Simulation summary

According to rev-vdW-DF2//r2SCAN+rVV10, the etch step (*O)3SiF + HF(g) → (*O)2SiF2 + *OH (HF breaking the Si-O back bond, with a neighbouring group of the surface as the proton's relay) on α-quartz SiO2(10-10) with 7.6 vicinal silanols per nm² (1.31 nm² cell) (remark: not checked against measurements) has a reactant adsorption energy (negative if bound) of -0.65 eV and a ΔE (separated reactants → product) of -0.34 eV.